DFT results

Crystal & Space group & System & Method & Electron effective mass m* [mₑ] \\
\hline
trigonal LaH2I & #164 & 2D sheet, 2L & rVV10 & 1.30 \\